Simulation summary

| Compound | Space group | Case | Method | Remark | Result | measured |
|---|---|---|---|---|---|---|
| Mg2PbSbBr3 | P4/mmm, no. 123 | - | PET-OMat-S (machine-learned potential) | - | C44 12.53 GPa | - |
| wurtzite InSb | - | - | DFT-PBE | doubtful | C44 15.42 GPa; isotropic Poisson ratio (VRH) 0.283; empirically predicted hardness HV 2.798 GPa; speed of sound (longitudinal, polycrystalline) 3.392 km s⁻¹; transverse elastic wave velocity in the polycrystal 1.867 km s⁻¹; θD^el 186.0 K | InSb (F-43m): longitudinal speed of sound = 3.59 km/s (293 K), transverse speed of sound = 1.91 km/s (293 K), Debye temperature = 202 K; InSb (sphalerite, F-43m): Poisson's ratio = 0.27; InSb (zincblende, F-43m): microindentation hardness = 217 kgf/mm², or 2.13 GPa (polycrystal) |
| Au2Mg | I4/mmm | - | MACE-MPA-0 (machine-learned potential) | - | C44 42.08 GPa; isotropic Poisson ratio (VRH) 0.376 | - |
| ZrSi4C5 | R3m | - | SevenNet-l3i5+D3(BJ) (machine-learned potential) | - | C44 5.68 GPa; isotropic Poisson ratio (VRH) 0.394 | - |
| Li3Ag | Fm-3m, no. 225 | - | DFT-PBEsol | - | C44 21.64 GPa; isotropic Poisson ratio (VRH) 0.368 | - |
| ordered HgS0.5Te0.5 | P3m1, no. 156 | - | DFT (r2SCAN) | - | C44 10.90 GPa; isotropic Poisson ratio (VRH) 0.369; speed of sound (longitudinal, polycrystalline) 2.873 km s⁻¹; transverse elastic wave velocity in the polycrystal 1.310 km s⁻¹; θD^el 140.3 K | - |
| In2GaN3 | P3m1, no. 156 | - | DFT-PBEsol | - | C44 50.80 GPa; isotropic Poisson ratio (VRH) 0.318; empirically predicted hardness HV 9.198 GPa; speed of sound (longitudinal, polycrystalline) 5.834 km s⁻¹; transverse elastic wave velocity in the polycrystal 3.016 km s⁻¹; θD^el 416.0 K | - |
| ZrSiC2 | P3m1 | - | PET-OMAD-S (machine-learned potential) | - | C44 14.75 GPa; isotropic Poisson ratio (VRH) 0.364 | - |
| In3PAs2 | I-4m2, no. 119 | - | DFT (LDA) | doubtful | C44 36.35 GPa; isotropic Poisson ratio (VRH) 0.313; empirically predicted hardness HV 4.146 GPa; speed of sound (longitudinal, polycrystalline) 4.274 km s⁻¹; transverse elastic wave velocity in the polycrystal 2.231 km s⁻¹; θD^el 249.7 K | - |
| ordered Hg0.5Cd0.5Se0.5Te0.5 | R3m, no. 160 | - | PET-MAD-S 1.6 (machine-learned potential) | - | C44 11.60 GPa; isotropic Poisson ratio (VRH) 0.367; speed of sound (longitudinal, polycrystalline) 2.963 km s⁻¹; transverse elastic wave velocity in the polycrystal 1.360 km s⁻¹; θD^el 143.3 K | - |
| ordered AlTe0.25Se0.5S0.25 | P3m1, no. 156 | - | PET-OMat-S+D3(BJ) (machine-learned potential) | - | C44 6.10 GPa; isotropic Poisson ratio (VRH) 0.263 | - |
| SnO2 | P42/mnm, no. 136 | cell parameters taken from PbO2 | DFT-PBE | - | C44 53.86 GPa; isotropic Poisson ratio (VRH) 0.153; speed of sound (longitudinal, polycrystalline) 4.819 km s⁻¹; transverse elastic wave velocity in the polycrystal 3.085 km s⁻¹; θD^el 410.7 K | unstrained SnO2 (rutile, P42/mnm): Poisson's ratio = 0.294 (298 K, Hill average from single-crystal constants, ultrasonic pulse), longitudinal speed of sound = 6.91 km/s (polycrystal), transverse speed of sound = 3.75 km/s (polycrystal), Debye temperature = 554.8 K (298 K, from elastic constants, Hill average of measured single-crystal constants) |
| ScIn2AlO6 | R3, no. 146 | - | MACE-MPA-0 (machine-learned potential) | - | C44 78.71 GPa | - |
| InGaO3 | P63/mmc, no. 194 | - | PET-OMat-S (machine-learned potential) | - | C44 86.97 GPa; isotropic Poisson ratio (VRH) 0.309; speed of sound (longitudinal, polycrystalline) 6.391 km s⁻¹; transverse elastic wave velocity in the polycrystal 3.361 km s⁻¹; θD^el 488.6 K | - |
| Cs2NiO2 | I4/mmm, no. 139 | - | DFT-PBEsol | - | C44 7.15 GPa; maximum local spin moment 1.181 μ_B; isotropic Poisson ratio (VRH) 0.327; speed of sound (longitudinal, polycrystalline) 2.904 km s⁻¹; transverse elastic wave velocity in the polycrystal 1.472 km s⁻¹; θD^el 167.2 K | - |
| L10 FePd | - | - | MACE-MPA-0 (machine-learned potential) | - | C44 96.05 GPa | - |